Calculated properties

compound; symmetry; case; theory; calculated smallest direct gap [eV]; hole mass (harmonic mean over directions) [m_e]
C6H6N4O2; P-1; (001) plane strained biaxially by -1.5%; HISS; 4.743; 4.734